First-principles data

PET-OMat-S (machine-learned potential) predicts that CuCPS in R3m (R3m order with 55% unlike pairs) (remark: doubtful: it relaxed to a cell whose proportions differ from the given one's by over 8%) has an energy relative to the R3m ordering with 40% unlike pairs of -52.33 meV atom⁻¹.